DFT results

Crystal, Symmetry, Method, Bulk modulus [GPa]
PtZr4Si, "P4/mcc, no. 124", DFT (r2SCAN), 137